Computed values

Q: What does optB86b-vdW give for IrTe2 in P-3m1?
A: The formation energy is -0.23 eV per atom.

Q: What does r²SCAN give for SiTeS in C2/m (remark: with spin-orbit coupling)?
A: The energy above competing phases is 31 meV/atom.